Simulation summary

The reaction Mo(C6H6)(C6H6·H)* + H2 → Mo(C6H6·H)(H2)* + C6H6 (with further changes of bonds, with the co-reactant's H-H bond parted) on amorphous SiO2 with 4.1 OH per nm², carrying the product of O-H* + Mo(C6H6)2 → O-Mo(C6H6)(C6H6·H)* (1.45 nm² supercell, gas pressure 10 Pa) was studied in transition-state theory on optB88-vdW//r2SCAN+rVV10 (remark: not checked against measurements; a lower path may exist; from a constrained structure, not a true saddle; one patch of a glass that a learned potential made; other bonds change too; the precursor's own reaction is doubtful; the slab has a lower form; with estimated vibrations), where its log10 of the net rate per site in s⁻¹ at 150 °C, ignoring competing reactions equals -9.7, its log10 of the net rate per site in s⁻¹ at 250 °C, ignoring competing reactions equals -7.1, its log10 of the net rate per site in s⁻¹ at 350 °C, ignoring competing reactions equals -5.4 and its log10 of the net rate per site in s⁻¹ at 450 °C, ignoring competing reactions equals -4.1.